Simulation summary

Compound & Case & Theory & Remark & Result \\
\hline
polar orthorhombic (space group No. 29) Hf$_{0.5}$Zr$_{0.5}$O$_{2}$ co-substituted with La (6.25% of cation sites) and Y (6.25% of cation sites) plus compensating O-site vacancies (3.12% of O sites) & stress-free, one quasi-random Hf14Zr14La2Y2O62 cell, single domain, axis 1 the long one and 3 along the polarization as counted from fluorite & DFT-LDA & not checked against measurements & piezoelectric constant e33 -1.09 C/m²; piezoelectric constant e31 -0.07 C/m²; piezoelectric constant e32 -0.92 C/m²; piezoelectric constant e15 0.23 C/m²; piezoelectric constant e24 0.84 C/m² \\
ZrO$_{2}$ (polar orthorhombic, No. 29) doped with Sr and Nb on 3.12% and 6.25% of the cation sites respectively & stress-free, one quasi-random Zr29Nb2SrO64 cell, single domain, axis 1 the long one and 3 along the polarization as counted from fluorite & r2SCAN+rVV10 & not checked against measurements & piezoelectric constant e33 -1.71 C/m²; piezoelectric constant e31 -1.95 C/m²; piezoelectric constant e32 -1.97 C/m²; piezoelectric constant e15 -0.25 C/m²; piezoelectric constant e24 0.82 C/m² \\
ZrO$_{2}$ (polar orthorhombic, No. 29) doped with La and W on 12.5% and 6.25% of the cation sites respectively & stress-free, one quasi-random Zr26La4W2O64 cell, single domain, axis 1 the long one and 3 along the polarization as counted from fluorite & r2SCAN meta-GGA & not checked against measurements & piezoelectric constant e33 -2.01 C/m²; piezoelectric constant e31 -2.73 C/m²; piezoelectric constant e32 -1.54 C/m²; piezoelectric constant e15 -0.32 C/m²; piezoelectric constant e24 0.49 C/m² \\
Al-doped ferroelectric ZrO$_{2}$ (Pca21, 6.25% cation substitution, 1.56% of O sites vacant for charge compensation) with dopants filling adjacent (001) cation planes one after another & stress-free, Zr30Al2O63 cell, single domain, axis 1 the long one and 3 along the polarization as counted from fluorite & r2SCAN meta-GGA & not checked against measurements & piezoelectric constant e33 -1.66 C/m²; piezoelectric constant e31 -2.49 C/m²; piezoelectric constant e32 -1.83 C/m²; piezoelectric constant e15 -0.42 C/m²; piezoelectric constant e24 0.59 C/m² \\
Hf$_{0.5}$Zr$_{0.5}$O$_{2}$ (polar orthorhombic, No. 29) doped with La and Mo on 12.5% and 6.25% of the cation sites respectively & stress-free, one quasi-random Hf13Zr13La4Mo2O64 cell, single domain, axis 1 the long one and 3 along the polarization as counted from fluorite & DFT (PBEsol) & not checked against measurements & piezoelectric constant e33 -1.71 C/m²; piezoelectric constant e31 -1.99 C/m²; piezoelectric constant e32 -1.25 C/m²; piezoelectric constant e15 -0.17 C/m²; piezoelectric constant e24 0.72 C/m² \\
Pca2₁ Hf$_{0.5}$Zr$_{0.5}$O$_{2}$ with 12.5% Ti on the cation sites & (111) film at -2% biaxial strain, one quasi-random Hf14Zr14Ti4O64 cell, single domain, axis 1 the long one and 3 along the polarization as counted from fluorite & DFT (PBEsol) & not checked against measurements & piezoelectric constant e33 -1.92 C/m²; piezoelectric constant e31 -1.76 C/m²; piezoelectric constant e32 -1.98 C/m²; piezoelectric constant e15 -0.31 C/m²; piezoelectric constant e24 0.91 C/m² \\
Sr/Ge co-substituted wurtzite AlN with cation-site fractions of 25% Sr and 25% Ge & stress-free, one quasi-random Al24Sr12Ge12N48 cell, single domain & r2SCAN+rVV10 & not checked against measurements & piezoelectric constant e33 0.73 C/m²; piezoelectric constant e31 -0.35 C/m²; piezoelectric constant e15 -0.25 C/m²; piezoelectric constant e31,f of a clamped film -0.60 C/m² \\
polar orthorhombic (space group No. 29) Hf$_{0.5}$Zr$_{0.5}$O$_{2}$ co-substituted with Gd (12.5% of cation sites) and Si (6.25% of cation sites) plus compensating O-site vacancies (3.12% of O sites) & stress-free, one quasi-random Hf13Zr13Gd4Si2O62 cell, single domain, axis 1 the long one and 3 along the polarization as counted from fluorite & HSE06 hybrid DFT & not checked against measurements; the polar phase is strongly distorted; a more distorted form of the stress-free polar phase is lower & piezoelectric constant e33 -1.56 C/m²; piezoelectric constant e31 -2.04 C/m²; piezoelectric constant e32 -1.29 C/m²; piezoelectric constant e15 -0.05 C/m²; piezoelectric constant e24 0.43 C/m² \\
ZrO$_{2}$ (polar orthorhombic, No. 29) doped with Ba and Ta on 6.25% and 12.5% of the cation sites respectively & stress-free, one quasi-random Zr26Ta4Ba2O64 cell, single domain, axis 1 the long one and 3 along the polarization as counted from fluorite & DFT (PBEsol) & not checked against measurements & piezoelectric constant e33 -1.61 C/m²; piezoelectric constant e31 -2.17 C/m²; piezoelectric constant e32 -2.27 C/m²; piezoelectric constant e15 -0.32 C/m²; piezoelectric constant e24 0.64 C/m² \\
Hf$_{0.5}$Zr$_{0.5}$O$_{2}$ (polar orthorhombic, No. 29) doped with Gd on 12.5% of cation sites and F on 6.25% of anion sites & stress-free, one quasi-random Hf14Zr14Gd4O60F4 cell, single domain, axis 1 the long one and 3 along the polarization as counted from fluorite & r2SCAN+rVV10 & not checked against measurements & piezoelectric constant e33 -1.43 C/m²; piezoelectric constant e31 -1.28 C/m²; piezoelectric constant e32 -1.41 C/m²; piezoelectric constant e15 -0.17 C/m²; piezoelectric constant e24 0.65 C/m² \\
Pca2₁ Hf$_{0.75}$Zr$_{0.25}$O$_{2}$ with 3.12% Si on the cation sites & stress-free, one quasi-random Hf23Zr8SiO64 cell, single domain, axis 1 the long one and 3 along the polarization as counted from fluorite & DFT-LDA & not checked against measurements & piezoelectric constant e33 -1.65 C/m²; piezoelectric constant e31 -1.67 C/m²; piezoelectric constant e32 -1.55 C/m²; piezoelectric constant e15 -0.31 C/m²; piezoelectric constant e24 0.79 C/m² \\
polar Pca2₁ phase of Hf$_{0.25}$Zr$_{0.75}$O$_{2}$ with 12.5 cat.% Sc and compensating vacancies on 3.12% of O sites & stress-free, one quasi-random Zr21Hf7Sc4O62 cell, single domain, axis 1 the long one and 3 along the polarization as counted from fluorite & r2SCAN+rVV10 & not checked against measurements; functionals disagree widely & piezoelectric constant e33 -0.13 C/m² \\
wurtzite ZnS doped with 33.3% Cd on the cation sites & stress-free, one quasi-random Zn32Cd16S48 cell, single domain & DFT-LDA & not checked against measurements & piezoelectric constant e33 0.30 C/m²; piezoelectric constant e31 -0.21 C/m²; piezoelectric constant e15 -0.14 C/m²; piezoelectric constant e31,f of a clamped film -0.32 C/m² \\
HfO$_{2}$ (polar orthorhombic, No. 29) doped with Mg and Mo on 6.25% and 6.25% of the cation sites respectively & stress-free, one quasi-random Hf28Mg2Mo2O64 cell, single domain, axis 1 the long one and 3 along the polarization as counted from fluorite & HSE06 hybrid DFT & not checked against measurements & piezoelectric constant e33 -1.73 C/m²; piezoelectric constant e31 -3.24 C/m²; piezoelectric constant e32 -1.85 C/m²; piezoelectric constant e15 -0.52 C/m²; piezoelectric constant e24 0.53 C/m² \\
Mg/Si co-substituted wurtzite GaN with cation-site fractions of 8.33% Mg and 8.33% Si & (0001) film at +2% biaxial strain, one quasi-random Ga40Mg4Si4N48 cell, single domain & DFT (PBEsol) & not checked against measurements & piezoelectric constant e33 1.06 C/m²; piezoelectric constant e31 -0.25 C/m²; piezoelectric constant e15 -0.19 C/m²; piezoelectric constant e31,f of a clamped film -0.53 C/m² \\
polar Pca2₁ phase of ZrO$_{2}$ with 6.25 cat.% Eu and compensating vacancies on 1.56% of O sites & stress-free, one quasi-random Zr30Eu2O63 cell, single domain, axis 1 the long one and 3 along the polarization as counted from fluorite & r2SCAN+rVV10 & not checked against measurements & piezoelectric constant e33 -1.20 C/m²; piezoelectric constant e31 -0.61 C/m²; piezoelectric constant e32 -1.68 C/m²; piezoelectric constant e15 -0.02 C/m²; piezoelectric constant e24 0.86 C/m² \\